Simulation summary

Within harmonic transition-state theory on rev-vdW-DF2, the reaction Mo(N(CH3)2)4* → Mo(N(CH3)2)3* + N(CH3)2* on Mo(110) precovered with 9.1 NH per nm² (1.75 nm² cell) (remark: this method missed its lab check on clean surfaces' barriers; the layer rearranges into a higher form than its reference, and a lower one may exist; the barrier may be too high, as the path starts above the reactants' lowest state; may be too fast, as any rise to the separated fragments isn't counted) is found to have a log10 k_fwd (s⁻¹) at 200 °C of 5.6, a log10 k_fwd (s⁻¹) at 300 °C of 6.8 and a log10 k_fwd (s⁻¹) at 400 °C of 7.6.

Within harmonic transition-state theory on r²SCAN+rVV10//rev-vdW-DF2, the reaction cyclo[C(CH2CH3)CHCH(O)CHCH]* → (EtCp)* + O* on Ru(10-11) (remark: the same calculation in rev-vdW-DF2 missed its lab check on barriers) is found to have a log10 k_fwd (s⁻¹) at 200 °C of 6.4, a log10 k_fwd (s⁻¹) at 300 °C of 7.7, a log10 k_fwd (s⁻¹) at 400 °C of 8.6 and a log10 of the backward rate constant in site⁻¹ s⁻¹ at 300 °C and unit coverages of -4.7.